Computed values

## tetragonal Ba2CaGa3Sn4 in P-4m2, #115
r2SCAN results
electrons per atom (filled shells, Ba 5p): 6.0
band centre from the Fermi level (filled shells, Ba 5p): -14.13 eV
electrons per atom (filled shells, Ga 4s): 1.4
band centre from the Fermi level (filled shells, Ga 4s): -6.09 eV
electrons per atom (filled shells, Ga 4p): 2.2
band centre from the Fermi level (filled shells, Ga 4p): -3.23 eV